The complex formed by a substitutional silicon impurity at the boron site and a missing nitrogen atom in h-BN (at the measured lattice, charge -1, spin 1/2, about C2 symmetry, nucleus: N with 3 B at 1.40 to 1.44 Å, 2.76 Å from the atom with the most spin, mean of 2 alike) was studied in r2SCAN on HSE06 geometries, where its ¹⁴N NQCC equals 0.65 MHz and its Voronoi spin population of the atom equals 0.020 electrons.
Within r2SCAN on HSE06 geometries, a substitutional mercury impurity at the gallium site in GaN (charge 0, spin 1/2, about Cs symmetry, nucleus: N with 3 Ga at 1.94 to 1.95 Å and 1 Hg at 2.32 Å, with the most spin) is found to have a ¹⁴N NQCC of 3.23 MHz and a Voronoi spin population of the atom of 0.473 electrons.